Relaxed structures from a DFT study of these cases:
- a Si vacancy with added H near the interface of SiO2 on Si(001) (model 2)
- a Si vacancy near the interface of SiO2 on Si(001) (model 2)

They can include metastable forms and reference structures, such as a clean host or a free molecule. Learned potentials proposed many of the starting structures, and made any amorphous part.

A periodic cell (H6O84Si166, charge +1, net moment 1 μB), relaxed in r2SCAN:
256
Lattice="12.1738 0 0 0 12.1738 0 0.0833 -0.0539 29.9199" pbc="T T T"
H 12.097 8.175 0.072
Si 9.042 6.956 0.219
Si 7.005 10.753 0.556
Si 4.09 5.251 0.669
O 7.825 7.941 0.67
Si 0.907 0.414 0.83
O 8.57 5.581 0.936
H 3.493 1.229 1.124
Si 10.037 3.015 1.091
O 3.832 6.798 1.066
Si 11.135 7.757 1.107
Si 4.877 1.759 1.228
Si 0.004 4.103 1.221
O 2.012 11.423 1.156
Si 10.881 11.649 1.271
O 2.948 9.098 1.901
Si 7.287 8.843 1.951
Si 6.115 0.055 2.227
Si 8.702 4.589 2.234
Si 1.1 2.338 2.314
Si 4.705 3.759 2.377
Si 3.507 7.647 2.423
Si 9.887 1.157 2.49
Si 12.02 6.065 2.478
Si 10.96 9.658 2.478
Si 2.478 10.564 2.468
Si 6.706 4.261 3.546
Si 5.555 7.995 3.515
Si 9 9.184 3.636
Si 4.32 11.493 3.629
Si 7.898 0.658 3.652
Si 2.927 3.004 3.693
Si 1.763 6.673 3.716
Si 10.236 5.449 3.832
Si 0.599 10.223 3.845
Si 11.61 1.812 3.891
Si 6.093 6.116 4.905
Si 3.642 1.159 4.992
Si 7.267 2.466 5.013
Si 4.905 9.707 5.028
Si 8.457 10.987 5.036
Si 2.353 4.834 5.064
Si 9.599 7.339 5.057
Si 10.928 3.649 5.179
Si 1.186 8.426 5.181
Si 12.18 12.105 5.151
Si 4.255 5.468 6.32
Si 1.857 0.56 6.435
Si 5.448 1.808 6.381
Si 7.813 6.691 6.42
Si 11.463 7.874 6.441
Si 3.07 9.086 6.416
Si 6.669 10.346 6.423
Si 10.294 11.534 6.433
Si 9.066 3.026 6.451
Si 0.579 4.265 6.501
Si 4.839 3.647 7.733
Si 9.681 1.187 7.796
Si 1.207 2.393 7.79
Si 8.45 4.865 7.792
Si 12.104 6.082 7.836
Si 3.642 7.26 7.757
Si 7.234 8.514 7.789
Si 10.9 9.706 7.795
Si 2.452 10.913 7.788
Si 6.051 12.153 7.777
Si 11.537 1.775 9.135
Si 3.03 3.019 9.135
Si 1.802 6.698 9.137
Si 9.066 9.101 9.141
Si 0.595 10.305 9.114
Si 7.862 0.574 9.16
Si 6.631 4.242 9.156
Si 10.275 5.457 9.171
Si 5.416 7.9 9.158
Si 4.249 11.531 9.172
Si 3.638 1.188 10.517
Si 7.206 2.389 10.514
Si 10.893 3.6 10.486
Si 2.408 4.856 10.475
Si 6.039 6.09 10.514
Si 9.686 7.307 10.518
Si 1.21 8.519 10.525
Si 8.486 10.918 10.516
Si 12.153 12.106 10.487
Si 4.8 9.697 10.56
Si 1.82 0.496 11.842
Si 9.053 2.958 11.829
Si 0.57 4.231 11.797
Si 4.218 5.462 11.872
Si 7.858 6.721 11.872
Si 11.527 7.945 11.851
Si 6.64 10.354 11.863
Si 10.346 11.482 11.867
Si 5.399 1.822 11.957
Si 2.991 9.081 11.985
Si 1.2 2.359 13.075
Si 8.409 4.81 13.12
Si 12.094 6.079 13.118
Si 9.672 1.114 13.183
Si 7.288 8.586 13.238
Si 4.773 3.692 13.312
Si 3.583 7.193 13.323
Si 10.997 9.725 13.339
Si 5.997 12.126 13.281
Si 2.397 10.912 13.37
Si 11.551 1.786 14.398
Si 10.239 5.423 14.398
Si 7.858 0.514 14.578
Si 2.878 3.026 14.579
Si 6.683 4.261 14.627
Si 1.658 6.558 14.627
Si 5.477 7.913 14.579
Si 9.118 9.198 14.658
Si 4.229 11.521 14.75
Si 0.616 10.321 14.839
Si 11.194 3.711 15.679
Si 1.371 4.481 15.783
Si 9.475 7.161 15.771
Si 7.513 2.433 15.866
Si 6.491 6.255 15.917
Si 12.186 0.188 15.998
Si 3.693 1.309 15.972
Si 1.168 8.297 16.138
Si 4.835 9.614 16.103
Si 8.545 11.012 16.124
O 8.005 6.714 16.47
Si 9.54 2.668 17.146
Si 11.439 7.182 17.105
Si 10.169 0.295 17.237
Si 5.651 1.965 17.201
Si 1.797 1.076 17.338
O 1.688 4.478 17.409
Si 3.298 8.288 17.404
Si 6.752 10.023 17.454
Si 4.898 6.419 17.712
O 5.452 3.377 18.01
H 2.093 0.06 18.373
O 5.919 0.856 18.357
Si 1.696 3.212 18.449
O 9.165 3.421 18.579
O 11.114 7.464 18.689
Si 4.447 4.33 18.822
O 10.202 9.959 18.853
O 3.042 8.62 18.999
Si 6.048 11.573 19.035
O 3.121 3.483 19.199
O 5.996 7.003 19.192
Si 7.106 8.413 19.217
Si 10.617 11.48 19.291
O 0.51 3.389 19.542
O 8.645 7.963 19.534
Si 10.198 8.493 19.527
O 4.624 11.157 19.68
O 12.17 11.553 19.79
Si 8.996 3.166 20.174
O 7.141 11.615 20.234
O 5.052 4.777 20.265
O 8.083 1.86 20.42
H 6.567 8.977 20.475
Si 2.945 8.307 20.586
O 9.727 11.946 20.571
Si 5.388 6.291 20.686
O 2.439 12.058 20.749
O 10.445 2.861 20.801
O 8.315 4.424 20.944
O 1.425 7.91 20.944
O 10.934 8.683 20.945
Si 8.261 0.345 20.969
Si 12.041 2.923 20.961
O 4.059 7.154 20.982
Si 3.75 11.158 21.038
Si 0.854 12.124 21.055
O 0.447 1.477 21.347
O 3.328 9.637 21.396
Si 12.167 7.966 21.726
O 6.523 6.127 21.814
O 11.668 6.444 21.86
O 0.187 3.933 22.165
Si 7.438 4.811 22.264
O 0.611 11.215 22.341
O 4.633 11.696 22.262
H 8.099 0.277 22.421
O 6.575 3.513 22.717
Si 12.045 5.31 22.936
O 0.142 8.771 23.122
O 8.338 5.239 23.535
Si 12.221 10.335 23.555
O 4.989 1.616 23.693
O 1.19 5.81 23.699
Si 4.63 0.049 23.79
O 10.693 10.806 23.797
O 10.884 5.248 24.037
Si 6.122 2.694 24.056
O 3.164 11.969 24.426
Si 9.47 4.798 24.627
O 5.726 11.467 24.688
O 7.347 1.896 24.763
O 9.565 3.19 24.77
O 8.201 10.657 24.781
O 5.623 6.374 24.942
O 0.968 10.576 24.867
O 3.25 5.253 25.017
O 6.305 8.916 24.951
Si 9.716 11.121 25.047
O 5.496 3.77 25.07
Si 1.663 5.421 25.186
O 9.649 0.56 25.265
Si 6.727 10.418 25.377
Si 8.817 1.936 25.456
Si 4.755 5.123 25.503
Si 2.397 11.032 25.497
O 0.991 3.987 25.584
Si 6.043 7.629 25.877
O 3.305 9.745 25.87
O 9.203 5.501 26.061
O 1.265 6.629 26.192
O 10.306 10.191 26.225
O 2.923 2.499 26.557
O 7.373 7.274 26.723
O 0.456 1.574 26.816
Si 1.379 2.931 26.762
O 4.836 7.924 26.909
O 2.163 11.792 26.9
O 8.691 2.237 27.035
O 6.682 10.538 27.007
O 4.746 5.18 27.117
H 3.618 2.648 27.207
Si 8.274 6.052 27.274
Si 3.718 9.021 27.272
O 12.007 8.512 27.497
Si 1.082 7.444 27.586
Si 11.123 9.888 27.577
Si 0.899 0.251 27.68
O 7.308 4.834 27.759
O 12.007 11.222 27.846
O 2.414 8.318 27.913
O 5.437 2.93 28.088
O 1.118 3.72 28.131
Si 5.776 4.523 28.161
O 5.501 0.305 28.269
O 4.407 10.067 28.311
Si 5.823 10.876 28.372
O 9.258 0.159 28.498
Si 8.843 1.726 28.549
O 9.142 6.609 28.527
O 0.919 6.297 28.737
O 9.996 9.801 28.763
Si 5.847 1.683 29.057
O 1.25 0.76 29.182
O 7.438 1.823 29.338
Si 1.298 4.8 29.298
O 9.858 2.653 29.398
O 5.482 5.137 29.619
Si 9.372 11.101 29.588
O 2.871 4.717 29.745

A periodic cell (H6O84Si166, charge +2), relaxed in r2SCAN:
256
Lattice="12.1738 0 0 0 12.1738 0 0.0833 -0.0539 29.9199" pbc="T T T"
H 12.103 8.175 0.077
Si 9.042 6.94 0.217
Si 7.008 10.744 0.547
Si 4.084 5.244 0.659
O 7.831 7.929 0.68
Si 0.908 0.41 0.822
O 8.571 5.57 0.945
H 3.494 1.222 1.136
Si 10.037 3.005 1.096
O 3.832 6.792 1.069
Si 11.134 7.75 1.101
Si 4.88 1.75 1.221
Si 12.173 4.093 1.217
O 2.012 11.42 1.157
Si 10.884 11.643 1.274
Si 7.286 8.841 1.942
O 2.945 9.094 1.91
Si 6.119 0.047 2.219
Si 8.702 4.58 2.24
Si 1.102 2.333 2.307
Si 4.709 3.753 2.365
Si 3.507 7.643 2.419
Si 9.884 1.145 2.493
Si 12.021 6.059 2.471
Si 10.954 9.647 2.475
Si 2.477 10.563 2.465
Si 6.7 4.259 3.544
Si 5.557 7.993 3.521
Si 8.997 9.181 3.644
Si 4.325 11.495 3.625
Si 7.896 0.655 3.651
Si 2.929 3.004 3.681
Si 1.756 6.667 3.717
Si 10.238 5.449 3.832
Si 0.594 10.228 3.846
Si 11.612 1.815 3.884
Si 6.091 6.114 4.902
Si 3.641 1.161 4.982
Si 7.263 2.467 5.006
Si 4.901 9.707 5.022
Si 8.453 10.986 5.035
Si 2.358 4.83 5.057
Si 9.598 7.336 5.055
Si 12.174 12.107 5.146
Si 10.931 3.65 5.175
Si 1.183 8.425 5.172
Si 4.248 5.474 6.319
Si 1.86 0.57 6.426
Si 5.443 1.816 6.375
Si 9.059 3.033 6.441
Si 7.805 6.694 6.419
Si 11.46 7.879 6.44
Si 3.065 9.092 6.413
Si 6.665 10.354 6.422
Si 10.293 11.54 6.432
Si 0.578 4.27 6.494
Si 4.835 3.654 7.728
Si 6.043 -0.01 7.768
Si 9.678 1.198 7.784
Si 1.209 2.4 7.78
Si 8.446 4.87 7.784
Si 12.104 6.086 7.826
Si 3.636 7.263 7.753
Si 7.228 8.521 7.782
Si 10.897 9.713 7.791
Si 2.443 10.917 7.777
Si 7.859 0.595 9.148
Si 11.536 1.787 9.121
Si 3.023 3.034 9.133
Si 1.791 6.712 9.131
Si 9.061 9.111 9.129
Si 0.593 10.322 9.112
Si 6.621 4.252 9.155
Si 10.268 5.466 9.158
Si 5.408 7.911 9.152
Si 4.246 11.543 9.162
Si 3.633 1.196 10.502
Si 7.199 2.402 10.511
Si 10.891 3.609 10.465
Si 2.397 4.873 10.472
Si 6.029 6.102 10.51
Si 9.677 7.316 10.499
Si 1.198 8.531 10.518
Si 8.476 10.936 10.491
Si 12.151 12.125 10.483
Si 4.793 9.708 10.552
Si 1.821 0.524 11.841
Si 9.061 2.976 11.816
Si 0.55 4.249 11.794
Si 11.511 7.954 11.838
Si 6.642 10.385 11.846
Si 10.33 11.507 11.844
Si 4.2 5.479 11.872
Si 7.855 6.738 11.856
Si 5.387 1.826 11.952
Si 2.977 9.101 11.971
Si 1.204 2.391 13.073
Si 8.404 4.826 13.099
Si 12.084 6.102 13.119
Si 9.663 1.131 13.169
Si 7.271 8.608 13.212
Si 4.765 3.697 13.297
Si 3.573 7.223 13.32
Si 10.959 9.739 13.306
Si 5.992 12.137 13.283
Si 2.407 10.937 13.361
Si 11.553 1.802 14.382
Si 10.231 5.431 14.404
Si 5.468 7.954 14.549
Si 7.859 0.536 14.579
Si 2.882 3.042 14.601
Si 6.678 4.271 14.583
Si 1.659 6.547 14.638
Si 9.082 9.249 14.65
Si 0.565 10.38 14.768
Si 4.237 11.51 14.772
Si 11.165 3.709 15.668
Si 9.315 7.153 15.74
Si 7.506 2.463 15.848
Si 1.357 4.471 15.814
Si 6.345 6.232 15.852
Si 12.167 0.211 15.995
Si 3.687 1.307 15.97
Si 1.175 8.388 16.036
Si 4.873 9.599 16.144
Si 8.502 11.041 16.155
O 7.875 6.702 16.434
Si 11.295 7.602 16.949
Si 9.522 2.698 17.148
Si 4.321 6.131 17.097
Si 10.147 0.333 17.228
Si 5.645 2.001 17.184
Si 1.795 1.051 17.339
Si 3.241 8.255 17.351
O 1.501 4.446 17.459
Si 6.778 10.018 17.546
O 5.467 3.432 17.939
H 2.098 0.003 18.338
O 5.914 0.9 18.336
Si 1.671 3.168 18.479
O 9.214 3.471 18.577
O 11.237 7.535 18.556
Si 4.394 4.382 18.684
O 10.414 9.999 18.772
O 3.02 8.494 18.953
Si 6.019 11.627 19.039
O 3.137 3.451 19.123
Si 10.646 11.544 19.278
Si 7.279 8.49 19.398
O 6.331 7.158 19.481
O 8.851 8.038 19.543
Si 10.372 8.561 19.507
O 0.546 3.284 19.627
O 4.569 11.222 19.633
O 12.173 11.721 19.806
O 5.042 4.938 20.047
Si 9.019 3.183 20.171
O 8.11 1.866 20.335
O 7.043 11.706 20.289
O 9.66 11.873 20.522
Si 5.498 6.362 20.649
Si 3.003 8.268 20.57
H 6.945 9.275 20.603
O 2.434 -0.028 20.782
O 10.45 2.829 20.811
O 11.155 8.737 20.882
Si 8.243 0.375 20.952
Si 12.036 2.897 21.047
O 8.337 4.415 20.968
O 4.168 7.223 21.006
O 1.524 7.79 21.001
Si 3.723 11.193 21.011
Si 0.857 -0.006 21.121
O 3.265 9.675 21.293
O 0.418 1.478 21.547
Si 0.097 7.94 21.755
O 6.444 5.984 21.907
O 11.643 6.465 21.883
O 0.157 3.958 22.204
Si 7.427 4.737 22.291
O 0.629 11.148 22.322
O 4.624 11.66 22.252
H 8.145 0.36 22.411
O 6.634 3.379 22.703
Si 12.018 5.334 22.967
O 0.197 8.737 23.157
O 8.313 5.17 23.574
Si 0.067 10.304 23.564
O 4.993 1.569 23.714
O 1.17 5.832 23.719
Si 4.631 0.004 23.783
O 10.708 10.766 23.794
Si 6.143 2.63 24.062
O 10.861 5.261 24.067
O 3.167 11.931 24.426
Si 9.462 4.758 24.647
O 5.727 11.416 24.675
O 7.356 1.839 24.8
O 9.588 3.149 24.778
O 8.214 10.633 24.775
O 5.624 6.352 24.941
O 0.966 10.573 24.886
O 5.524 3.746 25.04
O 3.256 5.208 24.988
O 6.324 8.882 24.96
Si 9.73 11.088 25.043
Si 1.676 5.409 25.184
O 9.675 0.523 25.279
Si 6.741 10.387 25.368
Si 8.837 1.898 25.463
Si 4.764 5.088 25.474
Si 2.402 11.012 25.508
O 0.988 3.982 25.585
Si 6.045 7.597 25.881
O 3.299 9.72 25.888
O 9.202 5.451 26.088
O 1.309 6.611 26.212
O 10.312 10.157 26.228
O 2.918 2.481 26.554
O 7.37 7.239 26.737
O 0.453 1.561 26.813
Si 1.377 2.918 26.754
O 4.84 7.898 26.916
O 2.172 11.781 26.91
O 8.714 2.216 27.042
O 6.696 10.525 27.003
O 4.744 5.142 27.093
H 3.617 2.637 27.198
Si 8.271 6.018 27.284
Si 3.725 8.994 27.282
O 12.023 8.496 27.505
Si 1.099 7.429 27.595
Si 11.136 9.868 27.574
Si 0.9 0.24 27.673
O 7.308 4.805 27.783
O 12.011 11.209 27.849
O 2.427 8.298 27.945
O 5.432 2.91 28.091
O 1.118 3.702 28.131
Si 5.768 4.504 28.149
O 5.5 0.285 28.269
O 4.422 10.043 28.319
Si 5.83 10.859 28.357
O 9.272 0.144 28.51
O 9.142 6.587 28.535
Si 8.849 1.709 28.552
O 0.911 6.286 28.749
O 10.013 9.782 28.771
Si 5.85 1.664 29.048
O 1.245 0.754 29.18
O 7.441 1.797 29.338
Si 1.291 4.787 29.29
O 9.856 2.64 29.411
O 5.465 5.131 29.604
Si 9.382 11.08 29.585
O 2.857 4.705 29.761

A periodic cell (H6O84Si166, charge -4), relaxed in r2SCAN:
256
Lattice="12.1738 0 0 0 12.1738 0 0.0833 -0.0539 29.9199" pbc="T T T"
H 12.046 8.128 0.055
Si 9.015 6.906 0.234
Si 7.001 10.717 0.574
Si 4.084 5.217 0.672
O 7.821 7.927 0.658
Si 0.902 0.389 0.869
O 8.511 5.531 0.923
H 3.48 1.229 1.068
Si 10.036 3 1.109
O 3.833 6.768 1.062
Si 11.11 7.714 1.118
O 2.014 11.39 1.145
Si 4.871 1.73 1.226
Si 12.171 4.07 1.251
Si 10.883 11.62 1.288
O 2.96 9.074 1.872
Si 7.293 8.813 1.978
Si 6.107 0.023 2.243
Si 1.113 2.305 2.341
Si 8.703 4.562 2.254
Si 4.71 3.733 2.38
Si 3.517 7.628 2.43
Si 9.885 1.141 2.498
Si 12.024 6.042 2.491
Si 10.954 9.626 2.483
Si 2.481 10.532 2.471
Si 5.564 7.974 3.519
Si 6.714 4.236 3.551
Si 8.994 9.15 3.645
Si 4.312 11.472 3.642
Si 7.897 0.63 3.659
Si 2.945 2.97 3.712
Si 1.777 6.651 3.725
Si 10.227 5.436 3.832
Si 0.604 10.192 3.85
Si 11.606 1.791 3.909
Si 6.081 6.09 4.896
Si 3.651 1.136 5.01
Si 7.268 2.445 5.013
Si 4.908 9.68 5.032
Si 8.463 10.96 5.04
Si 2.367 4.811 5.073
Si 9.629 7.319 5.073
Si 10.917 3.643 5.184
Si 1.188 8.403 5.196
Si 0.017 12.076 5.164
Si 4.258 5.453 6.34
Si 5.454 1.791 6.404
Si 7.822 6.663 6.411
Si 3.073 9.067 6.434
Si 6.674 10.324 6.433
Si 10.301 11.509 6.449
Si 1.862 0.536 6.455
Si 9.065 3.008 6.462
Si 0.581 4.24 6.51
Si 11.479 7.846 6.481
Si 9.694 1.175 7.804
Si 1.215 2.373 7.806
Si 4.838 3.634 7.759
Si 8.457 4.848 7.804
Si 3.64 7.238 7.784
Si 7.243 8.485 7.792
Si 10.914 9.689 7.814
Si 2.451 10.89 7.812
Si 6.058 12.132 7.794
Si 12.126 6.056 7.859
Si 9.077 9.073 9.147
Si 0.593 10.295 9.145
Si 7.872 0.564 9.161
Si 11.545 1.761 9.154
Si 3.031 3.007 9.162
Si 6.635 4.232 9.175
Si 10.289 5.431 9.182
Si 1.811 6.678 9.172
Si 5.426 7.878 9.172
Si 4.256 11.51 9.192
Si 3.643 1.172 10.535
Si 7.212 2.373 10.525
Si 10.917 3.587 10.514
Si 2.414 4.844 10.519
Si 6.036 6.072 10.544
Si 9.706 7.281 10.535
Si 8.49 10.903 10.504
Si 12.167 12.1 10.527
Si 1.199 8.504 10.553
Si 4.809 9.674 10.579
Si 9.063 2.952 11.835
Si 1.83 0.518 11.889
Si 0.578 4.227 11.857
Si 4.221 5.442 11.921
Si 7.875 6.706 11.885
Si 11.537 7.9 11.9
Si 6.665 10.338 11.867
Si 10.332 11.46 11.871
Si 5.399 1.824 11.974
Si 2.985 9.051 12.001
Si 8.419 4.796 13.138
Si 9.669 1.099 13.18
Si 1.274 2.393 13.156
Si 12.141 6.07 13.217
Si 7.313 8.579 13.25
Si 10.974 9.703 13.338
Si 6 12.11 13.275
Si 4.739 3.659 13.368
Si 3.578 7.182 13.371
Si 2.416 10.905 13.371
Si 11.562 1.771 14.365
Si 10.233 5.418 14.438
Si 7.85 0.512 14.585
Si 6.666 4.295 14.616
Si 5.507 7.892 14.567
Si 2.842 3.18 14.733
Si 9.132 9.15 14.709
Si 1.723 6.511 14.765
Si 0.595 10.327 14.792
Si 4.258 11.486 14.764
Si 11.127 3.632 15.672
Si 7.439 2.44 15.849
Si 3.675 1.307 15.898
Si 9.447 7.112 15.881
Si 12.171 0.172 15.957
Si 6.394 6.235 15.956
Si 1.161 8.398 16.095
Si 4.872 9.563 16.118
Si 8.527 11.007 16.14
Si 1.032 4.689 16.297
O 7.95 6.676 16.526
Si 4.231 6.098 16.847
Si 9.459 2.681 17.088
Si 10.139 0.351 17.184
Si 5.567 1.996 17.175
Si 11.519 7.208 17.153
Si 1.792 1.038 17.258
O 0.079 5.766 17.264
Si 3.275 8.213 17.314
Si 6.778 10.003 17.513
O 5.376 3.395 17.983
Si 1.562 3.278 18.116
H 2.071 0.05 18.331
O 5.87 0.899 18.348
O 9.153 3.455 18.547
Si 4.308 4.501 18.509
O 11.212 7.563 18.731
O 10.457 10.089 18.759
O 2.945 3.683 18.902
O 3.043 8.547 18.936
Si 6.023 11.614 18.996
Si 10.663 11.63 19.245
O 0.409 3.398 19.311
Si 7.255 8.544 19.415
O 6.427 7.137 19.546
Si 10.386 8.677 19.523
O 8.844 8.239 19.699
O 4.594 11.189 19.658
O 12.175 11.81 19.847
O 4.92 4.979 19.955
Si 9.01 3.193 20.129
O 7.05 11.719 20.261
O 8.099 1.895 20.397
Si 3.002 8.282 20.516
O 9.68 11.928 20.521
Si 5.462 6.347 20.585
H 6.777 9.312 20.588
O 2.47 0.009 20.809
O 10.459 2.872 20.764
Si 12.059 3.067 20.789
Si 8.243 0.379 20.931
O 11.188 8.943 20.908
O 8.337 4.425 20.959
O 4.185 7.275 21.003
O 1.522 7.774 20.97
Si 3.72 11.176 20.998
Si 0.89 0.173 21.087
O 3.189 9.686 21.3
O 0.576 1.724 21.36
Si 0.125 8.099 21.718
O 0.174 4.206 21.896
O 6.344 5.894 21.892
O 11.559 6.7 22.012
Si 7.396 4.717 22.252
O 4.617 11.598 22.275
H 8.129 0.319 22.394
O 0.585 11.515 22.429
O 6.67 3.327 22.703
Si 11.988 5.42 22.872
O 0.377 8.955 23.076
Si 0.101 10.478 23.541
O 8.264 5.174 23.557
O 4.997 1.543 23.692
O 1.127 5.814 23.712
Si 4.639 -0.021 23.779
O 10.701 10.774 23.795
O 10.837 5.16 23.963
Si 6.135 2.612 24.051
O 3.191 11.957 24.469
Si 9.432 4.742 24.597
O 5.737 11.405 24.683
O 9.531 3.133 24.759
O 8.214 10.596 24.777
O 7.311 1.826 24.855
O 5.586 6.344 24.929
O 6.311 8.866 24.945
O 0.944 10.699 24.916
O 5.475 3.739 24.99
O 3.217 5.211 24.983
Si 9.724 11.075 25.043
Si 1.632 5.396 25.173
O 9.642 0.511 25.277
Si 6.74 10.364 25.375
Si 8.809 1.886 25.48
Si 4.729 5.075 25.459
Si 2.399 11.052 25.54
O 0.963 3.962 25.584
Si 6.027 7.581 25.867
O 3.257 9.722 25.889
O 9.204 5.452 26.046
O 1.27 6.599 26.203
O 10.313 10.152 26.226
O 2.919 2.529 26.547
O 7.358 7.214 26.705
O 0.464 1.549 26.823
Si 1.366 2.921 26.771
O 4.821 7.897 26.895
O 6.694 10.486 27.001
O 2.203 11.804 26.956
O 8.741 2.208 27.052
O 4.728 5.118 27.073
H 3.601 2.594 27.226
Si 8.266 5.995 27.264
Si 3.712 8.998 27.28
O 12.018 8.49 27.491
Si 1.084 7.411 27.602
Si 11.128 9.864 27.585
Si 0.906 0.238 27.711
O 7.284 4.779 27.72
O 12.026 11.194 27.827
O 2.419 8.281 27.93
O 5.421 2.884 28.072
O 1.094 3.705 28.135
Si 5.751 4.477 28.138
O 5.53 0.276 28.238
O 4.419 10.047 28.296
Si 5.852 10.846 28.382
O 9.243 0.116 28.505
O 9.115 6.555 28.524
Si 8.863 1.69 28.57
O 0.906 6.265 28.74
O 10.004 9.778 28.762
Si 5.851 1.647 29.061
O 1.228 0.75 29.207
O 7.443 1.826 29.321
Si 1.28 4.767 29.328
O 9.895 2.604 29.399
O 5.456 5.115 29.58
Si 9.369 11.067 29.619
O 2.866 4.702 29.724
